Simulation summary

compound	space group	case	functional	remark	result
Mo3VS3Se5	P3m1	Fe(Mo) (site 1 of 3), substitution level 1/9	DFT-r2SCAN	doubtful: it includes the strain energy of another functional's geometry	substitution energy 3.1 eV
(001)-oriented CrAsTe surface	P2_13	d_slab = 12.5 Å	TASK	-	largest spin moment on one atom 3.546 μB
FeNi2	P-62m	(10-10) surface, 17.6 Å film	MS-PBEl	-	work function 4.6 eV
monazite-type lanthanum orthovanadate	-	Gd(V), substitution level 1/4	r2SCAN+SOC	-	net spin moment of the cell 4.979 μB; largest spin moment on one atom 6.583 μB; largest orbital moment on one atom, in size 0.043 μB
YSc2Pd4In	R-3m	-	DFT-r2SCAN	-	lattice constant a 4.715 Å; lattice constant c 23.13 Å
Mg2Rh2Si	P4/mbm	neutral C(i), 40-site supercell	BEEF-vdW	-	density of states within about 0.4 eV of the Fermi level 0.312 states/eV per atom
Rb2AuCl	R-3m	-	DFT-HSE06	-	calculated smallest direct gap 3.536 eV
WCr	-	slab cut parallel to the (001) plane, approximately 13 Å thick, {110} in cubic notation, with titanium replacing the outermost chromium	DFT-r2SCAN	-	density of states within about 0.2 eV of the Fermi level 0.679 states/eV per atom
Cu2GeTe3 (copper germanium telluride)	Cc	Pb(Ge), substitution level 1/6	DFT-PBEsol	-	substitution energy 0.2 eV
Ge3SSeTe	P1	neutral V(S) (site 1 of 2), 36-site supercell	DFT-HSE06	-	calculated widest gap near the Fermi level 0.371 eV; calculated gap between filled and empty levels 0.371 eV
(010)-oriented MgCoAs surface	Pnma	d_slab = 9.8 Å	DFT-PBEsol	-	work function 4.3 eV
Ba4SrGaAl5	P-6m2	In(Ga), substitution level 1/4	vdW-DF-cx	doubtful: it includes the strain energy of another functional's geometry	substitution energy -0.3 eV
(100)-oriented K2HOBr surface	P2_1/m	d_slab = 19.0 Å	MACE-MPA-0 (machine-learned potential)	-	surface energy 0.2 J/m2
Ge5Te6	C2/m	-	DFT (LDA)	-	density of states within about 0.4 eV of the Fermi level 0.477 states/eV per atom
MgPbSnSe3	P3m1	-	revTPSS	doubtful: it includes the strain energy of another functional's geometry	formation energy -0.8 eV/atom
NbW3SSe7	Pm	neutral V(W) (site 1 of 3), 24-site supercell	rMS-RPBEl	doubtful: the cell, or its vacuum, may be too small for this result	density of states within about 0.4 eV of the Fermi level 0.173 states/eV per atom
URhAl	P-62m	Ir(Rh) (next to 6 Al and 3 U), substitution level 1/9	DFT (LDA)	doubtful: it includes the strain energy of another functional's geometry	substitution energy -0.2 eV
InAlSe2	I4/mcm	-	DFT-HSE06	doubtful: it includes the strain energy of another functional's geometry	formation energy -0.8 eV/atom
(100)-oriented CaMgGa3 surface	I-4m2	d_slab = 4.2 Å	DFT-HSE06	-	work function 3.3 eV
Rb2ZrBr6	I4/m	neutral V(Br) (5-fold site), 36-site supercell	DFT-r2SCAN	-	mean outward shift of the defect site's first shell of neighbours 0.269 Å; largest shift of a host atom 0.344 Å
YScCu2O2Se2	P4mm	neutral V(Se) (site 1 of 2), 32-atom supercell, elemental reference states	r2SCAN+rVV10	-	formation energy 2.4 eV
InGa3N2As2	Pm	neutral In-on-As antisite (next to 3 Ga and 1 In), 32-atom cell, from the pure elements	DFT-HSE06	doubtful: it includes the strain energy of another functional's geometry	formation energy 2.6 eV
(010)-oriented Cs2Al2P2S surface	C2/m	d_slab = 4.0 Å	DFT-HSE06	-	electron affinity 1.4 eV
scheelite-type BaMoO4	I41/a	Rh substituting for Mo, 1 in 4	DFT-PBEsol	-	net spin moment of the cell 1 μB; largest spin moment on one atom 0.364 μB